Calculated properties

| Formula | Space group | Case | Theory | Remark | Result |
|---|---|---|---|---|---|
| 6-atom Sb cluster on β-Si₃N₄(101̄0) with 4.5 NH₂ and 4.5 NH per nm² | - | most stable structure located, not reacted with the substrate | rev-vdW-DF2 | the same calculation in r2SCAN+rVV10 missed its lab check | binding energy per atom against isolated adatoms (positive if bound) 1.95 eV; energy to detach one atom as an isolated adatom 2.45 eV; binding energy per atom against free atoms (positive if bound) 2.52 eV; energy to split into adsorbed clusters of 4 and 2 atoms 0.73 eV; energy to split into adsorbed clusters of 3 and 3 atoms 1.44 eV |
| non-crystalline In-Zn oxide of metal composition In:Zn = 1:3 | - | O atom (bonded to 3 In and 1 Zn at 1.98 to 2.26 Å), pristine structure from quench run 7 | r²SCAN | such values missed their lab check; a learned potential made the glass; the sign means little, as η is near 1 | quadrupole coupling C_Q of ¹⁷O 2.27 MHz; field-gradient asymmetry η 0.92 |
| hydroxylated (0001) surface of α-Al₂O₃ with a bridging OH density of 15.3 nm⁻² | - | surface O atom (bonded to 2 Al, and to Al of the adsorbate; accepting an H bond from O; 0.1 Å below the adsorbate-free surface's top heavy atom) beside the adsorbed product of the step O-AlMe(OiPr)* + O3 → O-Al(OiPr)(OOOMe)* (earlier: AlMe2(OiPr) monomer binds at O-H and loses Me as CH4), at a coverage of 0.73/nm² | r2SCAN+rVV10 | the product may have lower forms | shortest bond length O-Al 1.79 Å; longest bond length O-Al 1.89 Å; bond length O-Al (to the adsorbate) 1.77 Å; hydrogen-bond length from H to its acceptor (accepted from O) 2.21 Å |
| monoclinic ZrO2 | P21/c | interstitial N, net spin 0 μB at charge +3 and 1 μB at charge +2 | r²SCAN | the host also self-traps holes; such barriers missed their lab check, and real ones can be far lower | classical capture barrier from the configuration-coordinate curves (hole capture at charge +2) 0.08 eV; Marcus capture barrier (hole capture at charge +2) 0.09 eV |
| ordered AlSb₀.₇₅As₀.₂₅ | P4̄3m, no. 215 | Ti interstitial, ordered alloy, under the most favorable growth conditions for the defect, Δμ_Ti = -1.17 eV relative to the elemental phase | r2SCAN+rVV10 with HSE06 band edges | a lower state may be missing; an unsure finite-size correction; not checked against measurements | formation energy with Fermi level at valence band top (charge +3) 0.93 eV |
| decomposition of SiH₃CH₃* to SiH₂CH₃* + H* over silicon-terminated tetragonal MoSi₂(112) with preadsorbed bromine (6.5 atoms/nm²) | - | A = 1.24 nm² | harmonic transition-state theory on optB88-vdW//rev-vdW-DF2 | the same calculation in rev-vdW-DF2 missed its lab check on clean surfaces' barriers; the surface itself rearranges; the layer rearranges into a higher form than its reference, and a lower one may exist; the layer has a lower arrangement that the search missed | log10 of the backward rate constant in s⁻¹ (300 °C, per site at unit coverages) 1.4 |
| the gas-phase dissociative ionization e⁻ + Mo(C2Me2)(CO)5 → Mo(C2Me2)(CO)4 + CO⁺ + 2 e⁻ | - | C2Me2: 2-butyne | B2GP-PLYP-D3(BJ)//ωB97X-D3(BJ) | not checked against measurements | thermochemical threshold energy at 0 K 15.07 eV |
| the aqueous cleavage of the Zr-N bond of Zr(OH)3-NH2 (a cluster model of the oxidised surface of a nitride of Zr) by F⁻ | - | 3 further explicit waters, etchant at 1 mol/L, a path on which the metal first binds the new group | ωB97M-V/SMD//B3LYP-D4 | this method missed its lab check; includes the metal's uptake of water; the metal may hold too few waters | electronic energy of the first transition state relative to the separated reactants (Zr-F forms) -131.4 kJ/mol |